DFT results

BaCaTi2O6 in Pmm2 by DFT-HSE06 → calculated energy band gap 3.78 eV
MgHf2Zr(110) slab in #99, 6.6-Å-thick slab by DFT-HSE06 → calculated energy band gap 0.00 eV
Hf2TaSe6 in #12, isolated sheet, 1L by r2SCAN+D3(BJ) → calculated energy band gap 0.00 eV
Ba2In3Bi2(100) slab in #12, 17.3-Å-thick slab by HSE12s → calculated energy band gap 0.00 eV